First-principles data

Q: What does r²SCAN ΔSCF on r²SCAN+rVV10 geometries give for a surface Zn atom (bonded to 3 O and F; 1.2 Å below the adsorbate-free surface's top heavy atom; one of 4 alike) beside reacted acetic acid (split into C2H3O2 (on Zn) and H (on F)) on fluorinated wurtzite ZnO(0001), with 5.6 bridging F per nm² (surface coverage 0.92 nm⁻²) (remark: its lab check passed, but had no case like this; the slab has an unscreened polarization field; the slab's own field lowers the top's lines by roughly 0.2 eV against the substrate's; its calibration, in a metal, may not carry over; other products may be lower)?
A: The binding energy Eb of the zinc 2p3/2 level with respect to the vacuum level of the surface without adsorbates (calibrated to one measured line) is 1027.19 eV.

Q: What does r²SCAN ΔSCF on r²SCAN+rVV10 geometries give for a surface Zn atom (bonded to 4 O; 2.5 Å below the adsorbate-free surface's top heavy atom) beside the adsorbed product of the step O-HfCl3* + H2O → O-HfCl2(OH)* + HCl (earlier: HfCl4 binds at O-H and loses Cl as HCl) on amorphous InGaZnO4 with 6.9 OH per nm² (coverage 0.86 per nm²) (remark: its lab check passed, but had no case like this; one small patch, and a learned potential made the glass; the surface is metastable, as it has a lower form; its calibration, in a metal, may not carry over; the product may have lower forms)?
A: The binding energy Eb of the zinc 2p3/2 level with respect to the vacuum level of the surface without adsorbates (calibrated to one measured line) is 1025.98 eV.